First-principles data

Formula, Space group, System, Functional, Remark, Result
rhombohedral GaZn3B6PO12, R3m, p-type carriers, r2SCAN + spin-orbit coupling, -, thermoelectric power at 300 K and a carrier density of 1e+18 cm⁻³ 782 μV/K; thermoelectric power at 300 K and a carrier density of 1e+19 cm⁻³ 584 μV/K; thermoelectric power at 300 K and a carrier density of 1e+20 cm⁻³ 385 μV/K; thermoelectric power at 300 K and a carrier density of 1e+21 cm⁻³ 184 μV/K
monoclinic sodium orthothioborate (Na3BS3), C2/c, p-type carriers, HSE06 + spin-orbit coupling, -, thermoelectric power at 300 K and a carrier density of 1e+18 cm⁻³ 707 μV/K; thermoelectric power at 300 K and a carrier density of 1e+19 cm⁻³ 509 μV/K; thermoelectric power at 300 K and a carrier density of 1e+20 cm⁻³ 313 μV/K; thermoelectric power at 300 K and a carrier density of 1e+21 cm⁻³ 138 μV/K
ZnO, P63mc, electrons, r2SCAN + spin-orbit coupling, -, thermoelectric power at 300 K and a carrier density of 1e+18 cm⁻³ -281 μV/K; thermoelectric power at 300 K and a carrier density of 1e+19 cm⁻³ -112 μV/K; thermoelectric power at 300 K and a carrier density of 1e+20 cm⁻³ -35 μV/K
monoclinic SrCaO4, C2/m, p-type carriers, HSE06 + spin-orbit coupling, -, thermoelectric power at 300 K and a carrier density of 1e+18 cm⁻³ 712 μV/K; thermoelectric power at 300 K and a carrier density of 1e+19 cm⁻³ 514 μV/K; thermoelectric power at 300 K and a carrier density of 1e+20 cm⁻³ 318 μV/K; thermoelectric power at 300 K and a carrier density of 1e+21 cm⁻³ 139 μV/K
monoclinic Li2B6O9F2, Cc, conduction electrons, HSE06 + spin-orbit coupling, -, thermoelectric power at 300 K and a carrier density of 1e+18 cm⁻³ -440 μV/K; thermoelectric power at 300 K and a carrier density of 1e+19 cm⁻³ -246 μV/K; thermoelectric power at 300 K and a carrier density of 1e+20 cm⁻³ -87 μV/K; thermoelectric power at 300 K and a carrier density of 1e+21 cm⁻³ -6 μV/K
K3AlO3, C2/m, electrons, r2SCAN + spin-orbit coupling, -, thermoelectric power at 300 K and a carrier density of 1e+18 cm⁻³ -394 μV/K; thermoelectric power at 300 K and a carrier density of 1e+19 cm⁻³ -204 μV/K; thermoelectric power at 300 K and a carrier density of 1e+20 cm⁻³ -64 μV/K
monoclinic silver indium tungstate (AgInW2O8), P2/c, p-type carriers, HSE06 + spin-orbit coupling, "The holes are so heavy that they may hop rather than move in bands, which the calculation assumes", thermoelectric power at 300 K and a carrier density of 1e+18 cm⁻³ 754 μV/K; thermoelectric power at 300 K and a carrier density of 1e+19 cm⁻³ 555 μV/K; thermoelectric power at 300 K and a carrier density of 1e+20 cm⁻³ 359 μV/K; thermoelectric power at 300 K and a carrier density of 1e+21 cm⁻³ 173 μV/K
YAgSe2, P-421m, holes, HSE06 + spin-orbit coupling, -, thermoelectric power at 300 K and a carrier density of 1e+18 cm⁻³ 411 μV/K; thermoelectric power at 300 K and a carrier density of 1e+19 cm⁻³ 220 μV/K; thermoelectric power at 300 K and a carrier density of 1e+20 cm⁻³ 72 μV/K; thermoelectric power at 300 K and a carrier density of 1e+21 cm⁻³ 44 μV/K
YNbO4, P2/c, electrons, HSE06 + spin-orbit coupling, -, thermoelectric power at 300 K and a carrier density of 1e+18 cm⁻³ -645 μV/K; thermoelectric power at 300 K and a carrier density of 1e+19 cm⁻³ -447 μV/K; thermoelectric power at 300 K and a carrier density of 1e+20 cm⁻³ -254 μV/K; thermoelectric power at 300 K and a carrier density of 1e+21 cm⁻³ -91 μV/K
monoclinic Mg2TeSe, Cm, p-type carriers, r2SCAN + spin-orbit coupling, -, thermoelectric power at 300 K and a carrier density of 1e+18 cm⁻³ 604 μV/K; thermoelectric power at 300 K and a carrier density of 1e+19 cm⁻³ 407 μV/K; thermoelectric power at 300 K and a carrier density of 1e+20 cm⁻³ 216 μV/K; thermoelectric power at 300 K and a carrier density of 1e+21 cm⁻³ 35 μV/K
orthorhombic CrMgSr2N4, Pmmn, conduction electrons, HSE06 + spin-orbit coupling, -, thermoelectric power at 300 K and a carrier density of 1e+18 cm⁻³ -568 μV/K; thermoelectric power at 300 K and a carrier density of 1e+19 cm⁻³ -370 μV/K; thermoelectric power at 300 K and a carrier density of 1e+20 cm⁻³ -180 μV/K; thermoelectric power at 300 K and a carrier density of 1e+21 cm⁻³ -42 μV/K
trigonal HgAs2, P-3m1, conduction electrons, HSE06 + spin-orbit coupling, -, thermoelectric power at 300 K and a carrier density of 1e+18 cm⁻³ -418 μV/K; thermoelectric power at 300 K and a carrier density of 1e+19 cm⁻³ -233 μV/K; thermoelectric power at 300 K and a carrier density of 1e+20 cm⁻³ -83 μV/K; thermoelectric power at 300 K and a carrier density of 1e+21 cm⁻³ -30 μV/K